Computed values

| crystal | space group | functional | result |
|---|---|---|---|
| monoclinic Pd5Ag2Bi2 intermetallic | #12 | DFT (r2SCAN) | unscreened Drude plasma frequency ħω_p 4.53 eV; lowest bare plasma energy over all polarisations 4.36 eV; −Re(ε)/Im(ε) at a wavelength of 633 nm 0.34; solar absorptivity of the opaque material 36 %; visible light transmittance of a 10 nm film 24 %; spectral width of the indefinite-permittivity range 0.00 eV |
| orthorhombic Zr2NiIr intermetallic | #31 | DFT (r2SCAN) | unscreened Drude plasma frequency ħω_p 3.33 eV; lowest bare plasma energy over all polarisations 3.18 eV; lowest plasmon energy 15.87 eV; solar absorptivity of the opaque material 42 %; visible light transmittance of a 10 nm film 20 %; spectral width of the indefinite-permittivity range 0.00 eV |